{"compound": "gaseous LaHCl2", "system": "name: dichlorohydridolanthanum", "method": "G0W0@ωB97X-D3(BJ)//ωB97X-D3(BJ)", "remark": "not checked against measurements", "ionization energy of occupied level 7, counted from the highest, degenerate levels grouped [eV]": 23.5, "ionization energy of occupied level 8, counted from the highest, degenerate levels grouped [eV]": 27.1, "ionization energy of occupied level 9, counted from the highest, degenerate levels grouped [eV]": 27.4}